Q: What does r2SCAN with HSE06 band edges give for a $\mathrm{N_{O}}$ center in zircon-type CeO$_4$Si?
A: The number of unpaired electrons (q = +1) is 2, the number of unpaired electrons (q = 0) is 1 and the number of unpaired electrons (q = -1) is 0.00.

Q: What does r2SCAN with HSE06 band edges give for a $\mathrm{N_{O}}$ center in O$_9$Pb$_3$Ti$_2$Zr (Cm) (site 4b at 0.2 0.25 -0.03)?
A: The number of unpaired electrons (q = +3) is 0.00, the number of unpaired electrons (q = +2) is 1 and the number of unpaired electrons (q = -1) is 0.00.

Q: What does r2SCAN+rVV10 with HSE06 band edges give for a $\mathrm{Al_{Sn}}$ center in Ag$_2$BeSe$_4$Sn (I$\bar{4}$)?
A: The trap level E$_t$ − E$_v$ (0/1−) is 0.06 eV and the trap depth E$_c$ − E$_t$ (0/1−) is 1.37 eV.

Task: estimate the r2SCAN+rVV10 with HSE06 band edges result for a $\mathrm{N_{Se}}$ center in In$_2$S$_2$Se$_2$Zn (P1) (site 1a at 0.13 0.64 0.73, in the growth that favours it most).
Answer: formation energy with the Fermi level at midgap 3.05 eV

Q: What does r2SCAN with HSE06 band edges give for Al$_3$As$_4$In (P$\bar{4}$3m)?
A: The Fermi-level limit for hole doping measured upward from the top of the valence band is -0.26 eV and the n-type pinning energy below the conduction band minimum is -0.09 eV.

Task: estimate the r2SCAN+rVV10 result for BaNiZn (P4/nmm).
Answer: area-normalized exfoliation energy 30.4 meV/Å^2, E$_{exf}$ 99 meV per atom, monolayer DOS at E$_F$ 0.57 per eV per atom, work function W of the 2D sheet 2.41 eV and net magnetic moment of the monolayer 0.08 μB per formula unit

Q: What does r2SCAN with HSE06 band edges give for a $\mathrm{Co_{Hg}}$ center in AsFHg$_2$O$_4$ (C2/c) (site 8f at 0.15 0.39 0.84)?
A: The zero-phonon line energy E$_{ZPL}$ for capture of a hole by the defect with charge 0 is 1.39 eV, the relaxation energy E$_{rel}$ (hole capture, initial charge 0) is 0.66 eV, the mean phonon energy ħω for hole capture at q = 0 is 58 meV, the lower limit of the Huang-Rhys parameter for hole capture at q = 0 is 11.4, the classical hole capture barrier (q = 0) is 0.20 eV and the luminescence band maximum for radiative capture of a hole by the defect with charge 0 is 0.73 eV.

Task: estimate the r2SCAN with HSE06 band edges result for a $\mathrm{Zn_{Ca}}$ center in CaF$_4$Zn (I4$_1$/a) (remark: further charges may be stable).
Answer: no-phonon line energy for electron trapping by the defect in charge state +1 5.86 eV, Franck–Condon relaxation energy on electron trapping by the +1 charge state 2.75 eV, mean energy of the phonons coupled to electron capture by a center of charge +1 48 meV, lower limit on the Huang–Rhys factor for electron capture by a center of charge +1 57.2, classical barrier for nonradiative electron capture in the +1 charge state 0.88 eV and PL peak position for radiative electron capture by the +1 charge state 3.11 eV

Task: estimate the r2SCAN+rVV10 with HSE06 band edges result for a $\mathrm{N_{S}}$ center in AgCd$_2$InS$_4$ (I$\bar{4}$2m) (in the growth that favours it most).
Answer: defect formation energy at the valence band maximum (q = +3) 5.09 eV, defect formation energy at the valence band maximum (q = +2) 4.67 eV, defect formation energy at the valence band maximum (q = +1) 4.95 eV, defect formation energy at the valence band maximum (q = 0) 4.16 eV and defect formation energy at the valence band maximum (q = -1) 4.84 eV

Q: What does r2SCAN with HSE06 band edges give for Si on Ga's site in Ga2SiS (I-42d)?
A: The zero-phonon line energy E$_{ZPL}$ for capture of a hole by the defect with charge -1 is 1.49 eV, the relaxation energy E$_{rel}$ (hole capture, initial charge -1) is 1.01 eV, the mean phonon energy ħω for hole capture at q = -1 is 12 meV, the lower limit of the Huang-Rhys parameter for hole capture at q = -1 is 81.4 and the classical hole capture barrier (q = -1) is 0.06 eV.

Task: estimate the r2SCAN with HSE06 band edges result for a $\mathrm{V_{La}}$ center in Ba$_2$LaO$_6$Ta (P2$_1$/c) (remark: further charges may be stable).
Answer: trap level E$_t$ − E$_v$ (3+/2+) 1.10 eV, trap depth E$_c$ − E$_t$ (3+/2+) 4.00 eV, trap level E$_t$ − E$_v$ (2+/3−) 1.29 eV and trap depth E$_c$ − E$_t$ (2+/3−) 3.80 eV

Q: What does r2SCAN with HSE06 band edges give for a $\mathrm{F_{O}}$ center in alpha-Ga$_2$O$_3$ (R$\bar{3}$c) (remark: further charges may be stable)?
A: The trap level E$_t$ − E$_v$ (1+/0) is 4.60 eV and the trap depth E$_c$ − E$_t$ (1+/0) is 0.02 eV.

Q: What does r2SCAN with HSE06 band edges give for a $\mathrm{Ni_{Zn}}$ center in HgS$_2$Zn (Pmn2$_1$) (in the growth that favours it most) (remark: further charges may be stable)?
A: The defect formation energy at the valence band maximum (q = +2) is 1.17 eV, the defect formation energy at the valence band maximum (q = +1) is 0.20 eV, the defect formation energy at the valence band maximum (q = 0) is 0.38 eV, the defect formation energy at the valence band maximum (q = -1) is 1.89 eV and the defect formation energy at the valence band maximum (q = -2) is 4.22 eV.

Task: estimate the r²SCAN result for the SiTh(101) surface (Pnma) (terminated by a half layer of Th over Th).
Answer: WF 2.79 eV

Q: What does r2SCAN+rVV10 give for a hole trapped by its own lattice distortion in AgInSe$_3$Zn (Cm) (remark: no self-trapped carrier was found)?
A: The energy gain upon self-trapping is 0.00 eV.

Task: estimate the r2SCAN+rVV10 with HSE06 band edges result for Te on Zn's site in CdZnTe2 (Cm) (site 2a at 0.75 0 0.42).
Answer: trap level E$_t$ − E$_v$ (2+/1+) 0.04 eV, trap depth E$_c$ − E$_t$ (2+/1+) 1.80 eV, trap level E$_t$ − E$_v$ (1+/0) 0.40 eV, trap depth E$_c$ − E$_t$ (1+/0) 1.44 eV, trap level E$_t$ − E$_v$ (0/1−) 0.95 eV and trap depth E$_c$ − E$_t$ (0/1−) 0.89 eV

Task: estimate the r2SCAN+rVV10 with HSE06 band edges result for a $\mathrm{O_{i}}$ center in o'-O$_5$P$_2$.
Answer: number of unpaired electrons (q = +1) 1, number of unpaired electrons (q = 0) 0.00, number of unpaired electrons (q = -1) 1 and number of unpaired electrons (q = -2) 0.00

Q: What does r²SCAN give for the (111) surface of Au4Al (P213) (ending in 3 Au over 3 Au and 3 Al)?
A: The WF is 4.95 eV.

Q: What does r2SCAN+rVV10 give for the (111) surface of PbPo (Fm-3m) (ending in half a plane of Po over Pb)?
A: The surface relaxation Δz of the outer Po atoms (relative to the slab center, outward positive) is 0.07 angstrom.

Task: estimate the r2SCAN with HSE06 band edges result for Mg on In's site in InAl2P3 (Cc) (in the growth that favours it most).
Answer: defect formation energy at the valence band maximum (q = +1) 2.14 eV, defect formation energy at the valence band maximum (q = 0) 1.59 eV and defect formation energy at the valence band maximum (q = -1) 1.65 eV

Q: What does r²SCAN give for the Co$_2$HfSi$_2$(101) surface (I4/mmm) (terminated by Si over Co)?
A: The isotropic part of the surface stress tensor (positive for tension) is 3.0 N/m.

Q: What does r²SCAN give for the LaO$_8$V$_2$Y(110) surface (I$\bar{4}$m2) (terminated by 2 O over YV and, on the other side, terminated by 2 O over LaV)?
A: The average surface formation energy is 0.81 J m⁻², the occupied surface-state energy referenced to the valence band top is 0.45 eV and the tensile surface stress averaged over both faces and all in-plane directions is 1.5 N/m.

Task: estimate the r²SCAN result for the (100) surface of HfTaC2 (P4/mmm) (ending in half a plane of HfC over TaC).
Answer: surface energy per unit area 2.58 J m⁻²

Task: estimate the r²SCAN result for the MgSeO$_3$·2H$_2$O(001) surface (P2$_1$/c) (terminated by O over OH).
Answer: occupied surface-state energy referenced to the valence band top 0.39 eV and isotropic part of the surface stress tensor (positive for tension) 0.4 N/m